Q: What does r2SCAN give for Co₂PtNi₃ [Amm2, #38]?
A: The density of states within about 0.4 eV of the Fermi level is 1.042 states/eV per atom, the spin polarisation near the Fermi level is -71.87 % and the largest spin moment on one atom is 2.060 μB.

Q: What does PBEsol give for a neutral Ta monovacancy in TaV₂Si₆ [C222, #21] (supercell size: 36 atoms)?
A: The density of states within about 0.4 eV of the Fermi level is 0.392 states/eV per atom.

Task: estimate the r2SCAN result for a substitutional Y impurity at the La site (next to 8 Ag and 6 La) in La₅Ag₃ [P4/mmm, #123] (1 of 20 replaced).
Answer: density of states within about 0.4 eV of the Fermi level 1.139 states/eV per atom

Task: estimate the PBEsol result for a neutral Ar interstitial in CaMgIn [P31m] (27-atom cell).
Answer: density of states within about 0.4 eV of the Fermi level 0.504 states/eV per atom